In2GaAl3N6 (Cm) by PET-MAD-S 1.6 (machine-learned potential) => Debye characteristic temperature from elastic data 618.4 K
Hf3Nb4 (Fmm2), -0.5% uniaxial strain along [010] by PBE => volume 19.7 A^3/atom
LaCrGe₂ (Cmcm), strained +2.25% in shear between [100] and [001] by PBEsol => mean density of states in a window of roughly ±0.2 eV centred on EF 0.635 states/eV per atom, spin polarization around the Fermi energy -13.68 %, maximum local spin moment 2.717 Bohr magnetons, strain energy 0.639 meV per atom, shear stress τ 0.412 GPa
Hg₂AuBi (F4̄3m) by PBE => volume 24.7 A^3/atom